Calculated properties

Formula	Space group	Functional	Result
Er₃GaO	Pm3̄m, #221	MACE-MPA-0 (machine-learned potential)	Hill shear modulus 47.83 GPa; Young's modulus (Voigt–Reuss–Hill average) 121.4 GPa; elastic stiffness constant C11 156.1 GPa; elastic stiffness constant C12 53.67 GPa; elastic stiffness constant C44 45.70 GPa; polycrystalline Poisson's ratio ν (Hill average) 0.270
TiRu₂Ni	P4/mmm, #123	MACE-MPA-0 (machine-learned potential)	Hill shear modulus 74.32 GPa; Young's modulus (Voigt–Reuss–Hill average) 198.2 GPa; elastic stiffness constant C11 301.6 GPa; elastic stiffness constant C12 169.4 GPa; elastic stiffness constant C13 180.9 GPa; elastic stiffness constant C33 192.6 GPa
Ti₂Cu₇	C2/m, #12	MACE-MPA-0 (machine-learned potential)	Hill shear modulus 48.94 GPa; Young's modulus (Voigt–Reuss–Hill average) 131.1 GPa; polycrystalline Poisson's ratio ν (Hill average) 0.340; vL (polycrystal) 5.159 km/s; speed of sound (shear waves, polycrystal) 2.543 km/s; θD^el 359.9 K
Ni3Ag2Cu2	C2/m	EAM (force field)	Hill shear modulus 30.15 GPa; Young's modulus (Voigt–Reuss–Hill average) 82.90 GPa; polycrystalline Poisson's ratio ν (Hill average) 0.375; vL (polycrystal) 4.046 km/s; speed of sound (shear waves, polycrystal) 1.810 km/s; θD^el 256.1 K